DFT results

Calculations on HfLi2I6 in No. 148 with r2SCAN+rVV10 yield a net magnetic moment of 0.0 μB per atom.
With r2SCAN meta-GGA, we obtain for NiCrB2 in No. 38 a net magnetic moment of 0.2 μB per atom.
With r2SCAN+rVV10, we obtain for HgTeO4 in No. 13 a net magnetic moment of 0.0 μB per atom.
With r2SCAN meta-GGA, we obtain for Ti2O3(OH)2·2H2O in No. 2 a net magnetic moment of 0.0 μB per atom.
With r2SCAN meta-GGA, we obtain for thorium nitride bromide in No. 129 a net magnetic moment of 0.0 μB per atom.
With r2SCAN+rVV10, we obtain for InYNa2O4 in No. 166 a net magnetic moment of 0.0 μB per atom.
Calculations on PrCoO3 in R-3c with r2SCAN meta-GGA (remark: 4f moments left out) yield a net magnetic moment of 0.0 μB per atom.
With r2SCAN+rVV10, we obtain for Bi4Li2Na2K in No. 107 a net magnetic moment of 0.0 μB per atom.